DFT results

A neutral sulfur vacancy (VS) (next to 1 Hf and 2 Re) in HfRe3S4Te4 (space group R3m) (24 atoms per supercell, pure elements as reference) was studied in optB88-vdW (remark: doubtful: it includes the strain energy of another functional's geometry), where its defect formation energy equals 3.7 eV.
Within LDA, a neutral silicon vacancy (VSi) in titanium orthosilicate (space group F-43m) (24 atoms per supercell, pure elements as reference) (remark: doubtful: it includes the strain energy of another functional's geometry) is found to have a defect formation energy of 17.4 eV.
A neutral gallium self-interstitial (Ga_{i}) in Zr4FeGa (space group P4/mcc) (24 atoms per supercell, pure elements as reference) was studied in r2SCAN+rVV10, where its defect formation energy equals 0.0 eV.
Within BLYP, neutral antisite phosphorus on the tantalum sublattice (PTa) in TaNb5As2P4 (space group P1) (48 atoms per supercell, pure elements as reference) (remark: doubtful: it includes the strain energy of another functional's geometry) is found to have a defect formation energy of 4.2 eV.